Computed values

Within optB88-vdW//rev-vdW-DF2, the loss of one I atom from adsorbed CH₃CH₂I to the Ir(111) surface, leaving C₂H₅* and I*, at a fluorine precoverage of 11.6 atoms per nm² (cell cross-section 1.03 nm^2) (remark: the same calculation in rev-vdW-DF2 missed its lab check on clean surfaces' barriers) is found to have an activation energy (Ea) relative to the adsorbed reactant state of 0.43 eV, a reverse barrier referenced to the products adsorbed separately of 1.54 eV and a change in transition-state energy from the clean surface, with both energies relative to the gas of -1.13 eV.

the reaction Co(iPr-amd)2* → Co(iPr-amd)* + iPr-amd* on Si-terminated CoSi2(111) precovered with 2.0 N(CH3)2 per nm² (1.49 nm² cell, iPr-amd: N,N'-diisopropylacetamidinate) was studied in r²SCAN+rVV10//rev-vdW-DF2 (remark: the same calculation in rev-vdW-DF2 missed its lab check on clean surfaces' barriers; a lower path may have been missed; only an estimate, as no saddle converged; may be bound too weakly, as this method favours another spin), where its activation energy (Ea) relative to the adsorbed reactant state equals 0.16 eV and its apparent activation energy relative to the gas-phase reactant equals -0.82 eV.

Within RPBE//rev-vdW-DF2, NO* → N* + O* on Al/Ru-terminated RuAl(110) is found to have an activation energy (Ea) relative to the adsorbed reactant state of 0.66 eV.

the surface reaction Rh(CH₂CHCH₂)₃_ads → Rh(CH₂CHCH₂)₂_ads + CH₂CHCH₂_ads on Rh(111) with an I precoverage of 3.8 × 10¹⁴ atoms/cm² (cell cross-section 1.57 nm^2) was studied in rev-vdW-DF2 (remark: this method missed its lab check on clean surfaces' barriers; only an estimate, as no saddle converged), where its activation energy (Ea) relative to the adsorbed reactant state equals 0.20 eV and its reverse barrier referenced to the products adsorbed separately equals 2.12 eV.

Within RPBE//rev-vdW-DF2, the reaction Ru(CH3)Cp(CO)2* → RuCp(CO)2* + CH3* on Ru(0001) precovered with 10.1 H per nm² (cell cross-section 1.59 nm^2) (remark: the search may have missed a lower arrangement of the layer) is found to have an activation energy (Ea) relative to the adsorbed reactant state of 0.54 eV, an apparent activation energy relative to the gas-phase reactant of 0.49 eV and a change in transition-state energy from the clean surface, with both energies relative to the gas of 0.48 eV.

Within RPBE//rev-vdW-DF2, the reaction MoO2Br2* → MoOBr2* + O* on Mo(110) precovered with 10.7 NH per nm² (1.12 nm² cell) (remark: the layer rearranges into a higher form than its reference, and a lower one may exist; the barrier may be far too high, as the path may not begin at the reactant's lowest pose) is found to have an activation energy (Ea) relative to the adsorbed reactant state of 1.28 eV.

Within r²SCAN+rVV10//rev-vdW-DF2, the reaction Sc(Me-amd)3* → Sc(Me-amd)2* + Me-amd* on Al/Sc-terminated Al3Sc(111) precovered with 2.5 CH3CH(CH2)CH3 per nm² (2.03 nm² cell, Me-amd: N,N'-dimethylacetamidinate) (remark: the same calculation in rev-vdW-DF2 missed its lab check on clean surfaces' barriers) is found to have an activation energy (Ea) relative to the adsorbed reactant state of 1.24 eV, an apparent activation energy relative to the gas-phase reactant of -0.82 eV and a change in transition-state energy from the clean surface, with both energies relative to the gas of 1.69 eV.

the reaction Al(Me-amd)(CH3)2* → Al(Me-amd)(CH3)* + CH3* on Al-terminated NiAl(100) (Me-amd: N,N'-dimethylacetamidinate) was studied in RPBE//rev-vdW-DF2 (remark: close to its periodic image, so may depend on the cell's size), where its activation energy (Ea) relative to the adsorbed reactant state equals 0.54 eV and its apparent activation energy relative to the gas-phase reactant equals -0.50 eV.

Within r²SCAN+rVV10//rev-vdW-DF2, the reaction Hf(N(CH3)2)3(Cp)* → Hf(cyclo[CCHCHCHCH])(N(CH3)2)3* + H* on Hf/N-terminated HfN(100) (remark: the same calculation in rev-vdW-DF2 missed its lab check) is found to have an activation energy (Ea) relative to the adsorbed reactant state of 0.70 eV and an apparent activation energy relative to the gas-phase reactant of -2.29 eV.

the reaction TiCpCl3* → Ti(cyclo[CCHCHCHCH])Cl3* + H* on Si-terminated C54-TiSi2(111) precovered with 3.3 (Cp) per nm² (cell cross-section 1.82 nm^2) was studied in RPBE//rev-vdW-DF2 (remark: a lower path may have been missed; the reactant is unbound in this method, so this means little), where its activation energy (Ea) relative to the adsorbed reactant state equals 2.57 eV.

Within r²SCAN+rVV10//rev-vdW-DF2, the elementary step Al(C₂H₅)₃* → Al(C₂H₅)₂* + C₂H₅* on the Al/Rh termination of RhAl(110) in the presence of 15.8 preadsorbed Rh atoms/nm² (cell cross-section 1.01 nm^2) (remark: the same calculation in rev-vdW-DF2 missed its lab check on clean surfaces' barriers; an adsorbed state may be short-lived; it may split as it lands) is found to have an activation energy (Ea) relative to the adsorbed reactant state of 0.14 eV.

Within RPBE//rev-vdW-DF2, the reaction Co(iPr-amd)2* → Co(CH3CH(CH2)NC(CH3)NCH(CH3)CH3)(iPr-amd)* + H* on Co/Si-terminated CoSi(100) precovered with 3.8 I per nm² (1.56 nm² cell, iPr-amd: N,N'-diisopropylacetamidinate) (remark: the barrier may be too high, as the path starts above the reactants' lowest state; the search may have missed a lower arrangement of the layer; may be bound too weakly, as this method favours another spin; the reactant is unbound in this method, so this means little) is found to have an activation energy (Ea) relative to the adsorbed reactant state of 1.54 eV.

the splitting of adsorbed SiBr₂Cl₂ into adsorbed SiBrCl₂ and one bromine adatom on the silicon-terminated (210) face of HfSi (axis lengths b < c < a) was studied in r²SCAN+rVV10//rev-vdW-DF2 (remark: the same calculation in rev-vdW-DF2 missed its lab check), where its activation energy (Ea) relative to the adsorbed reactant state equals 0.28 eV and its apparent activation energy relative to the gas-phase reactant equals -0.56 eV.

Within r²SCAN+rVV10//rev-vdW-DF2, the dissociation of adsorbed SiI₃N(C(CH₃)(NCH(CH₃)₂))(CH(CH₃)₂) into adsorbed iPr-amd and adsorbed SiI₃ on the Ni/Si-terminated NiSi(010) surface (axes b < a < c) (iPr-amd: N,N'-diisopropylacetamidinate) (remark: the same calculation in rev-vdW-DF2 missed its lab check; the surface itself rearranges; a lower, chelated state may have been missed; a lower path, on which other bonds change too, may exist; only an estimate, as no saddle converged; further bonds break past the saddle) is found to have an activation energy (Ea) relative to the adsorbed reactant state of 0.55 eV.

Within r²SCAN+rVV10//rev-vdW-DF2, the surface reaction CH₃CH₂CH₂CH(a) → CH₃CH₂CH₂C(a) + H(a) on the Si termination of hexagonal MoSi₂(10-11) (remark: the same calculation in rev-vdW-DF2 missed its lab check) is found to have an activation energy (Ea) relative to the adsorbed reactant state of 0.90 eV.

Within RPBE//rev-vdW-DF2, the reaction Al(Me-amd)(C2H5)* → Al(C2H5)* + Me-amd* on Al/Cu-terminated η2-CuAl(001) (axes b < c < a) (Me-amd: N,N'-dimethylacetamidinate) is found to have an activation energy (Ea) relative to the adsorbed reactant state of 0.80 eV.